crystal  space group  case  theory  calculated widest band gap in the vicinity of the Fermi level [eV]  calculated E_gap (HOMO-LUMO) [eV]
Zn₇S₅Te₂  Cm  Zn_Te[0] defect (site 1 of 2), 28-atom cell  HISS  1.113  1.113